DFT results

Compound, Space group, Case, Theory, Cell parameter a [Å], b-axis lattice constant [Å], Unit cell dimension c [Å], ρ [g cm⁻³], Average nearest-neighbor distance [Å], Shortest Zn–X distance (X in the first shell) [Å]
HgZn3S4, Pm, at 4.5 GPa, GGA-PBEsol, 6.269, 3.776, 6.608, 5.573, 2.302, 2.255